First-principles data

We ran WC on a sheet of MnI2 (on the lattice of CrI2) (remark: doubtful) and found that its directionally averaged hole effective mass (harmonic mean) is 0.502 m0.

We ran DFT (LDA) on the lead zinc oxide PbZnO2 (P4/nmm, no. 129) (biaxially strained by +1% in the (001) plane) and found that its directionally averaged hole effective mass (harmonic mean) is 0.809 m0.

When ordered Sn0.75Ge0.25O2 (P2, no. 3) is calculated with LAK (remark: doubtful), the directionally averaged hole effective mass (harmonic mean) is 2.484 m0.

We ran DFT-r2SCAN on MgCd4ZnS6 (P3m1) (+2.4% biaxial strain in the (10-10) plane, other dimensions held) and found that its directionally averaged hole effective mass (harmonic mean) is 0.530 m0, its ΔE vs. the undeformed cell is 10.76 meV atom⁻¹ and its mean in-plane normal stress in the tension-positive convention is 3.099 GPa.

We ran AM05 on HgSO4 (F-43m, no. 216) and found that its directionally averaged hole effective mass (harmonic mean) is 6.491 m0.

We ran DFT-PBE on the cesium lead tin chloride Cs2PbSnCl6 (P4/m, no. 83) ([110] axis strained uniaxially by -1%) and found that its directionally averaged hole effective mass (harmonic mean) is 0.221 m0, its ΔE vs. the undeformed cell is 0.379 meV atom⁻¹ and its longitudinal stress in uniaxial tension (+) or compression (−) is -0.336 GPa.

We ran DFT-PBE on the aluminum scandium oxide AlScO3 (Pm-3m, no. 221) and found that its directionally averaged hole effective mass (harmonic mean) is 0.646 m0, its G_VRH is 130.5 GPa, its Hill Young's modulus EH is 322.4 GPa, its elastic tensor component C11 is 386.2 GPa and its elastic tensor component C12 is 111.2 GPa. Experimentally, AlScO3 (perovskite, Pnma) has a shear modulus of 140 GPa (isotropic aggregate).

We ran PBEsol+D3 on CdZn3S2Se2 (Cmm2, no. 35) and found that its directionally averaged hole effective mass (harmonic mean) is 0.300 m0.

When the tin nitride Sn3N4 (I-43d, no. 220) is calculated with DFT-PBEsol (remark: doubtful: the gap is so narrow that the bands may be inverted), the directionally averaged hole effective mass (harmonic mean) is 0.867 m0.

We ran DFT (LDA) on the mercury phosphide HgP4 (P21/c, no. 14) and found that its directionally averaged hole effective mass (harmonic mean) is 0.210 m0, its G_VRH is 22.95 GPa, its Hill Young's modulus EH is 60.38 GPa, its Poisson's ratio (Voigt–Reuss–Hill average) is 0.316 and its polycrystalline longitudinal elastic wave velocity vl is 4.003 km/s.

We ran DFT-PBEsol on ScAlN2 (P3m1) (at 20 GPa) and found that its directionally averaged hole effective mass (harmonic mean) is 0.408 m0.

When the sodium bismuth oxide NaBiO3 (R3c, no. 161) is calculated with DFT-PBE (remark: doubtful), the directionally averaged hole effective mass (harmonic mean) is 6.361 m0.